[hybrid DFT (HSE06)] Al₂Au₂Cu₃ (space group C2/m, no. 12), (001)-oriented surface, d_slab = 6.3 Å: mean density of states in a window of roughly ±0.2 eV centred on EF = 0.360 states/eV per atom
[HISS] Pd2Al (space group I4/mmm): mean density of states in a window of roughly ±0.2 eV centred on EF = 0.247 states/eV per atom, Fermi-surface average of vF = 9.788 10⁵ m/s
[hybrid DFT (HSE06)] MoNbW₄ (space group Amm2, no. 38), (010)-oriented surface, d_slab = 6.3 Å (remark: doubtful: the cells may differ in a second way, such as a distortion that only some of them made, so their differences needn't come from the stated change): mean density of states in a window of roughly ±0.2 eV centred on EF = 0.606 states/eV per atom
[hybrid DFT (HSE06)] CoY₃ (space group Pnma, no. 62), (100)-oriented surface, d_slab = 3.4 Å: mean density of states in a window of roughly ±0.2 eV centred on EF = 0.723 states/eV per atom
[DFT (r2SCAN)] CGaZr₂ (space group R3̄m, no. 166), (112̄0)-oriented surface, d_slab = 9.9 Å: mean density of states in a window of roughly ±0.2 eV centred on EF = 0.588 states/eV per atom
[rev-vdW-DF2] GeLa₂Rh₃ (space group P6₃/mmc, no. 194), (101̄0)-oriented surface, d_slab = 9.7 Å: mean density of states in a window of roughly ±0.2 eV centred on EF = 0.705 states/eV per atom
[optB88-vdW] AlPd (space group P2₁3, no. 198), (110)-oriented surface, d_slab = 13.7 Å: mean density of states in a window of roughly ±0.2 eV centred on EF = 0.360 states/eV per atom
[DFT (r2SCAN)] ScZn₂Zr (space group Fm3̄m, no. 225), (110)-oriented surface, d_slab = 7.0 Å: mean density of states in a window of roughly ±0.2 eV centred on EF = 0.947 states/eV per atom